First-principles data

orthorhombic RbCoO$_{2}$ (space group Pna2$_{1}$) / r2SCAN+U / density 4.45 g/cm³ / energy above competing phases 5 meV/atom [measured: RbCoO2 (orthorhombic, Pbca): density 4.46 g/cm³ (powder, directly measured, not X-ray density)]
CeRu3Si2 (space group P6/mmm) / DFT (PBE) / density 8.43 g/cm³ / energy above competing phases 64 meV/atom / cohesive energy 6.28 eV/atom / states at Fermi level 0.92 per eV per atom
MnIrAl (space group I-4m2) / DFT (PBE) / density 9.02 g/cm³ / energy above competing phases 345 meV/atom / cohesive energy 5.17 eV/atom / states at Fermi level 0.41 per eV per atom
monoclinic KMn$_{2}$O$_{4}$ (space group C2/m) / DFT (PBE) / density 3.76 g/cm³ / energy above competing phases 28 meV/atom / cohesive energy 4.75 eV/atom / states at Fermi level 0.49 per eV per atom
Na2MgGe5 (space group P1) / r2SCAN meta-GGA / density 4.05 g/cm³ / cohesive energy 2.98 eV/atom / states at Fermi level 0.037 per eV per atom
CsLiHgS2 (space group Cmme) / r2SCAN+rVV10 / density 5.00 g/cm³ / cohesive energy 2.93 eV/atom
monoclinic Ti$_{8}$P$_{15}$ (space group Pm) / r2SCAN meta-GGA / density 4.20 g/cm³ / energy above competing phases 30 meV/atom / cohesive energy 4.73 eV/atom / states at Fermi level 0.17 per eV per atom
cubic Zr$_{3}$Ta$_{5}$V$_{16}$ (space group P-43m) / r2SCAN meta-GGA / density 8.91 g/cm³ / energy above competing phases 63 meV/atom / cohesive energy 5.51 eV/atom / states at Fermi level 1.65 per eV per atom
tetragonal ErPt$_{2}$Si$_{2}$ (space group P4/nmm) / r2SCAN meta-GGA / density 12.05 g/cm³ / energy above competing phases -57 meV/atom / states at Fermi level 0.42 per eV per atom
Ca2MnP2 (space group Ibam) / DFT (PBE) / density 3.01 g/cm³ / energy above competing phases -1 meV/atom / cohesive energy 3.90 eV/atom
trigonal SrCaGa$_{3}$Al (space group P3m1) / r2SCAN meta-GGA / density 4.37 g/cm³ / energy above competing phases 37 meV/atom / states at Fermi level 0.16 per eV per atom
MnSiF6 (space group P63/m) / r2SCAN+U / density 3.48 g/cm³ / energy above competing phases 22 meV/atom
CaMnTi2O6 (space group P42mc) / r2SCAN+U / density 4.41 g/cm³ / energy above competing phases 14 meV/atom
MnF2 (space group P-1) / r2SCAN+U / density 3.87 g/cm³ [measured: MnF2 (rutile, P42/mnm): density 3.922 g/cm³ (298 K, pycnometry)]
PtS (space group P42/mmc) / r2SCAN meta-GGA / density 10.10 g/cm³ / energy above competing phases -124 meV/atom / cohesive energy 4.86 eV/atom [measured: density 10.26 g/cm³ (cooperite), cohesive energy 4.83 eV per atom]
K2RuCuAs2 (space group P-4m2) / r2SCAN meta-GGA / density 4.75 g/cm³ / energy above competing phases 172 meV/atom / cohesive energy 3.22 eV/atom / states at Fermi level 0.65 per eV per atom
tetragonal BaIn$_{2}$Te$_{4}$ (space group I422) / r2SCAN meta-GGA / density 5.39 g/cm³ / energy above competing phases 14 meV/atom / cohesive energy 3.24 eV/atom
cubic KTl$_{2}$AlF$_{6}$ (space group Fm-3m) / r2SCAN meta-GGA / density 6.04 g/cm³ / energy above competing phases -6 meV/atom / cohesive energy 4.35 eV/atom
monoclinic RuSbS (space group P2$_{1}$/c) / DFT (PBE) / density 7.51 g/cm³ / energy above competing phases -50 meV/atom / cohesive energy 4.61 eV/atom [measured: density 7.76 g/cm³ (arsenopyrite type, 298 K, X-ray density)]
monoclinic Tl$_{4}$(OCN)Cl$_{3}$ (space group Cm) / r2SCAN meta-GGA / density 5.94 g/cm³ / energy above competing phases 64 meV/atom / cohesive energy 3.64 eV/atom
BaPdCl4 (space group I4/mcm) / r2SCAN+rVV10 / density 3.86 g/cm³ / energy above competing phases 48 meV/atom / cohesive energy 3.81 eV/atom
tetragonal LiLaAl$_{2}$B$_{6}$ (space group I4/mmm) / DFT (PBE) / density 3.50 g/cm³ / energy above competing phases 107 meV/atom / cohesive energy 5.34 eV/atom / states at Fermi level 0.23 per eV per atom
triclinic CaMnO$_{4}$H$_{3}$ (space group P-1) / r2SCAN+U+rVV10 / density 3.23 g/cm³ / energy above competing phases 61 meV/atom
orthorhombic RbIBr$_{2}$ (space group Pnma) / r2SCAN+rVV10 / density 4.28 g/cm³ / energy above competing phases -37 meV/atom / cohesive energy 2.40 eV/atom [measured: density 3.84 g/cm³ (orthorhombic)]
wurtzite MnSe / r2SCAN+rVV10 / density 4.51 g/cm³ / energy above competing phases 28 meV/atom / cohesive energy 3.98 eV/atom [measured: MnSe (cubic, Fm-3m): density 5.45 g/cm³ (298 K); MnSe (α, Fm-3m): cohesive energy 697.9 kJ/mol, or 3.617 eV per atom (0 K, mass spectrometry)]
tetragonal BaCaTi$_{2}$O$_{6}$ (space group I4mm) / r2SCAN meta-GGA / density 4.92 g/cm³ / cohesive energy 6.43 eV/atom
YScCo₂Ge₄ (space group Amm2), non-spin-polarized / r2SCAN meta-GGA / density 6.65 g/cm³ / cohesive energy 4.66 eV/atom / states at Fermi level 0.429 per eV per atom
triclinic VSiO$_{3}$(PO$_{4}$) (space group P1) / r2SCAN+U / density 3.32 g/cm³ / energy above competing phases 111 meV/atom
cubic MnCuBe$_{4}$ (space group F-43m) / DFT (PBE) / density 4.62 g/cm³ / energy above competing phases 121 meV/atom / cohesive energy 3.80 eV/atom / states at Fermi level 0.47 per eV per atom
Sm2O3 (space group R-3) / r2SCAN meta-GGA / density 6.84 g/cm³ / energy above competing phases 113 meV/atom [measured: Sm2O3 (monoclinic, C2/m): density 7.43 g/cm³]
P4S13 (space group P1) / PBE+D3 / density 1.94 g/cm³
serrabrancaite (MnPO$_{4}$·H$_{2}$O) / r2SCAN+U / density 3.13 g/cm³ / energy above competing phases -35 meV/atom